Calculated properties

monoclinic CsMoNaS4 in P21/m, monoclinic
functional: r²SCAN+rVV10
energy separation between the two highest valence bands: 0.04 eV

triclinic C8H10BaN4O8 in P-1, triclinic
functional: r²SCAN+rVV10
elastic stiffness C44: 26.8 GPa
elastic stiffness C55: 19.6 GPa
elastic stiffness C66: 11.2 GPa
elastic stiffness C14: -2.0 GPa
elastic stiffness C15: 2.8 GPa
elastic stiffness C16: -0.6 GPa

rhombohedral Co2F9FrRa2 in R3m, rhombohedral
functional: r²SCAN+U
mean net atomic charge of Fr from Bader analysis: 0.94 e
mean net atomic charge of Ra from Bader analysis: 1.77 e
mean net atomic charge of Co from Bader analysis: 1.52 e
mean net atomic charge of F from Bader analysis: -0.84 e

orthorhombic CoMnNb in Imma, orthorhombic
functional: r²SCAN
bulk modulus B: 178 GPa